1. Hf₄Mn (I4/m), neutral vacancy on the Hf sublattice, 25-atom cell, Hf-rich: WC (remark: doubtful: it includes the strain energy of another functional's geometry) ΔE_f 2.76 eV
2. Nb₃VN₅ (Cm): DFT-PBEsol average volume per atom 10.6 Å^3/atom
3. CeNiSb₂(101) surface (P4/nmm), 11.8 Å film: DFT-PBEsol E_surf 0.98 J/m²
4. rocksalt InSe (Fm3̄m): LAK electronic DOS in a window of about ±0.4 eV centered on the Fermi energy 0.452 states/eV per atom
5. Ca₂LuSbO₆(112̄0) surface (R3̄), 11.4 Å film: optPBE-vdW (remark: doubtful: it includes the strain energy of another functional's geometry) E_surf 1.31 J/m²
6. Ti3WNi2 (P4/mmm): PET-OMat-S (machine-learned potential) ΔE_f -0.26 eV atom⁻¹
7. Ti₃Ta₃Ge₄ (C2): DFT-HSE06 electronic DOS in a window of about ±0.4 eV centered on the Fermi energy 0.277 states/eV per atom
8. CaMgAgGa (F4̄3m): r2SCAN+SOC electronic DOS in a window of about ±0.2 eV centered on the Fermi energy 0.444 states/eV per atom, mean Fermi speed 7.554 10⁵ m/s